[DFT (r2SCAN)] Zn₄SeS₃ [P-43m, #215], interstitial Cl atom (Clᵢ), alloy with ordered site occupancies: Bader charge of the Cl atom in charge state -1 = -0.66 e
[DFT (r2SCAN)] cubic La2O3 [Ia-3], interstitial Cl (remark: the guest may have taken a host atom's site): Bader charge of the Cl atom in charge state -1 = -0.75 e
[DFT (r2SCAN)] ScAl₇N₈ [Cm, #8], interstitial Cl atom (Clᵢ), alloy with ordered site occupancies: Bader charge of the Cl atom in charge state +1 = -0.34 e